1. β-Ga2O3 [C2/m], Si on Ga's site next to interstitial O, charge 0, spin 1/2, on the Ga site with 4 O at a mean 1.84 Å, about C1 symmetry, nucleus: O with 3 Ga at 1.81 to 1.94 Å, 4.43 Å from the atom with the most spin: r2SCAN on HSE06 geometries (remark: this charge is never the stable one) quadrupole coupling eQVzz/h of ¹⁷O 6.29 MHz, net spin on the atom (in its Voronoi cell) 0.021 electrons
2. In-Zn-O in the amorphous phase (In:Zn at. ratio 5:1), In atom (bonded to 5 O at 2.08 to 2.19 Å), quenched structure 2, no defects: LAK on r2SCAN geometries (remark: such values missed their lab check, which had only other elements; a learned potential made the glass; the sign means little, as η is near 1) quadrupole coupling C_Q of ¹¹⁵In 238 MHz
3. 2×1-reconstructed clean Si(001) surface at −1.5% biaxial in-plane strain, reaction As (adatom) + Si (top layer) → As (top layer) + Si (adatom) (an adatom's exchange into the top layer), in-plane supercell area 2.29 nm²: RPBE//r2SCAN+rVV10 (remark: not checked against measurements) activation barrier 0.96 eV, reverse barrier 0.98 eV
4. reactant-side complex along the gas-phase reaction path from MoOCl4 + SiF(OH)(OSiH3)2 to MoO(OSiF(OSiH3)2)Cl3 + HCl, singlet; second reactant: a molecular model of a silanol beside a fluoride; surface modeled: silica: PBE0-D3(BJ)//ωB97X-D3(BJ) (remark: not checked against measurements) enthalpy at 298 K relative to the separated reactants -61.5 kJ/mol
5. bare, unpassivated (10-10) AlN, C atom (bonded to H and 2 C; one of 5 alike) of intact adsorbed aniline, adsorbed at an areal density of 1.08/nm²: r2SCAN on r2SCAN+rVV10 geometries Bader charge of C (ground state) 0.02 e, Bader charge of C (with the core hole, counting its charge) -1.24 e, adsorbate's gain of Bader electrons with the core hole (which overstates the charge transfer) 0.21, range of the initial-state C 1s shifts over the like atoms (highest less lowest) 0.26 eV
6. platinum silicide PtSi [Pnma, orthorhombic], off-center H on the Si site: RPBE (remark: not checked against measurements; the crystal distorts easily, so it may depend on the cell) formation energy relative to that of H's most stable site (extreme Pt-rich limit, where a native defect costs no energy) 0.00 eV, formation energy relative to that of H's most stable site (extreme Si-rich limit, where a native defect costs no energy) 0.31 eV, formation energy relative to that of H's most stable site (chemical potentials midway between their two extremes) 0.00 eV
7. gallium nitride GaN, point defect N_i, charge +2, spin 1/2, about C1 symmetry, nucleus: Ga with 4 N at 1.89 to 2.05 Å, 2.77 Å from the atom with the most spin: PBEsol on HSE06 geometries quadrupole coupling eQVzz/h of ⁶⁹Ga 64.1 MHz, net spin on the atom (in its Voronoi cell) 0.038 electrons
8. gas-phase reaction TaCpCl4 → TaCl4 + Cp: PBE0-D3(BJ) (remark: not checked against measurements) bond dissociation enthalpy at 298 K 275.4 kJ/mol, reaction entropy at 298 K and 1 bar 233 J/(mol K)